Simulation summary

MnP-type SV (100) surface, thickness t = 5.8 Å by GGA-PBE -> surface energy σ 0.92 J m-2
Ga2Li3 (10-11) surface (space group No. 166), thickness t = 10.9 Å by PET-OMAD-S (machine-learned potential) -> surface energy σ 0.76 J m-2
CoCuSi2 (space group Pmc21), (010) surface, 16.9 Å film by MACE-MPA-0 (machine-learned potential) -> surface energy σ 1.43 J m-2
YScN2 (space group C2/m), (010) surface, 8.3 Å film by GGA-PBE (remark: doubtful: it includes the strain energy of another functional's geometry) -> surface energy σ 2.46 J m-2
RbZnBr3 (space group P63/mmc), (10-10) surface, 6.4 Å film by PET-MAD-S 1.6 (machine-learned potential) -> surface energy σ 0.12 J m-2
CoFe3 (010) surface (space group No. 71), thickness t = 7.9 Å by PET-OMat-S (machine-learned potential) -> surface energy σ 2.43 J m-2
Hg2MgS3 (11-20) surface (space group No. 156), thickness t = 6.2 Å by LAK (remark: doubtful: it includes the strain energy of another functional's geometry) -> surface energy σ 0.43 J m-2
wurtzite CdTe (10-10) surface, thickness t = 16.2 Å by PET-OMAD-S (machine-learned potential) -> surface energy σ 0.23 J m-2